[r2SCAN] Ag3Al in Cmmm, constrained to the Zn3Al lattice: mean nearest-neighbour distance = 2.708 Å, mean distance between the silver site and the 12 closest atoms = 2.760 Å
[r2SCAN] Cu2InGaSe4 in I-4, +2% uniaxial strain along [110], other dimensions held: mean nearest-neighbour distance = 2.455 Å, shortest Ga nearest-neighbour distance = 2.450 Å, longest center-to-vertex distance in the Ga coordination polyhedron = 2.459 Å
[PBEsol] PdCd in Pmma, constrained to the PdAg lattice: mean nearest-neighbour distance = 2.748 Å, mean distance between the cadmium site and the 12 closest atoms = 2.810 Å
[r2SCAN] Ta2InC in R3m, constrained to the Hf2InC lattice: mean nearest-neighbour distance = 2.471 Å, mean distance between the tantalum site and the 3 closest atoms = 2.240 Å
[r2SCAN+D3(BJ)] YBiO2I2 in P4mm, +3% biaxial strain in the (001) plane, other dimensions held: mean nearest-neighbour distance = 2.674 Å, shortest O nearest-neighbour distance = 2.279 Å, longest center-to-vertex distance in the O coordination polyhedron = 2.357 Å
[r2SCAN] Zr2Mo3Ir in R-3m, +3% [11-20]/[1-100] shear strain: mean nearest-neighbour distance = 2.746 Å, shortest Zr nearest-neighbour distance = 3.009 Å, longest center-to-vertex distance in the Zr coordination polyhedron = 3.452 Å
[r2SCAN] Ni7Cu in Fm-3m, constrained to the Ni7Ag lattice: mean nearest-neighbour distance = 2.524 Å, mean distance between the copper site and the 12 closest atoms = 2.524 Å
[r2SCAN] antiperovskite Ca3SnO in Pm-3m, -4.5% uniaxial strain along [111], other dimensions held: mean nearest-neighbour distance = 2.560 Å, shortest Sn nearest-neighbour distance = 3.305 Å, longest center-to-vertex distance in the Sn coordination polyhedron = 3.407 Å